Calculated properties

Crystal; Case; Functional; Remark; Result
amorphous Ga-Zn mixed oxide with a molar Ga-to-Zn ratio of 5:1; "metal with the most spin at an O vacancy holding one H (charge 0; with one electron trapped on metals)"; LAK on r²SCAN geometries; "not checked against measurements; a learned potential made the glass; the isotropic part lacks core polarization; such forms are almost never the stable ones; some sites may ionize in a larger cell; some sites aren't minima in HSE06"; "average ⁶⁹Ga A_iso over 32 sites where that is Ga 2401 MHz; lowest isotropic hyperfine constant a_iso for ⁶⁹Ga of 32 sites where that is Ga 958 MHz; highest isotropic ⁶⁹Ga hyperfine coupling constant among 32 sites where that is Ga 5034 MHz; ⁶⁹Ga isotropic hyperfine constant a_iso, 1σ over 32 sites where that metal is Ga 1171 MHz; isotropic ⁶⁹Ga hyperfine coupling (mean over the 22 sites where it's bonded to 3 O) 2441 MHz; isotropic ⁶⁹Ga hyperfine coupling (mean over the 6 sites where it's bonded to 3 O and 1 H) 2184 MHz"
Ga2O3 in the amorphous state; "Ga atom (neighbours O at 1.83, 1.85, 1.90, 1.99 and 2.08 Å; nearest metal Ga at 2.69 Å; 4.86 Å from the defect) at an O vacancy holding one H (charge 0; as H on metal; the missing O was bonded to 3 Ga; nearest metals Ga at 1.9 Å, Ga at 2.1 Å, Ga at 2.1 Å, Ga at 3.1 Å and Ga at 3.6 Å)"; HSE06 on r²SCAN geometries; "not checked against measurements; a learned potential made the glass; this method's Ga and In couplings were 30 to 70% too small in two measured radicals; the isotropic part lacks core polarization; this form is never the stable one in HSE06"; "Fermi contact term of the ⁶⁹Ga nucleus 126 MHz; gallium-69 principal hyperfine value of least magnitude 122 MHz; ⁶⁹Ga hyperfine principal value (intermediate in magnitude) 122 MHz; ⁶⁹Ga HFC tensor principal value of greatest magnitude 132 MHz"
amorphous In-Ga mixed oxide with a molar In-to-Ga ratio of 1:1; "Ga atom (neighbours O at 1.84, 1.86 and 1.92 Å; H at 1.57 Å; nearest metal Ga at 3.25 Å; 1.57 Å from the defect) at an O vacancy holding one H (charge 0; as H on metal; the missing O was bonded to 3 In and 1 Ga; nearest metals Ga at 2.1 Å, In at 2.5 Å, In at 2.7 Å, In at 3.2 Å and In at 3.2 Å)"; HSE06 on r²SCAN geometries; "not checked against measurements; a learned potential made the glass; this method's Ga and In couplings were 30 to 70% too small in two measured radicals; the isotropic part lacks core polarization; this form is never the stable one in HSE06"; "Fermi contact term of the ⁶⁹Ga nucleus 99.0 MHz; gallium-69 principal hyperfine value of least magnitude 94.0 MHz; ⁶⁹Ga hyperfine principal value (intermediate in magnitude) 94.0 MHz; ⁶⁹Ga HFC tensor principal value of greatest magnitude 111 MHz"